Formula  Space group  Theory  Result
Ba2 La1 O6 Ru1  R3̄  HSE06  calculated band gap 2.24 eV
Hf1 Mn1 Zn1  I4mm  GGA-PBEsol  density ρ 10.73 g/cc; average nearest-neighbour interatomic distance 2.641 angstrom; lattice constant a 3.196 angstrom; cell length c 9.056 angstrom; mean distance between the zinc site and the 14 closest atoms 2.899 angstrom